Calculated properties

Rb2GeF6 (space group P-3m1), gap: HSE06, wavelength: 589, thickness: 500; r2SCAN with independent particles and HSE06's gap, where absorption reaches 1 per μm; photon energy at α = 1 × 10⁴ cm⁻¹ 9.02 eV